Computed values

Formula, Functional, "dTS(Ti-N), breaking bond [angstrom]", "Transition-state imaginary-mode wavenumber with immobile slab atoms, sign dropped [cm-1]", net Bader charge of the adsorbate at the transition state [e], ΔZPE‡ (forward) [eV]
reaction TiCp(NH)Cl* → TiCpCl* + NH* on N/Ti-terminated TiN(100), rev-vdW-DF2, 2.98, 122, -0.77, -0.04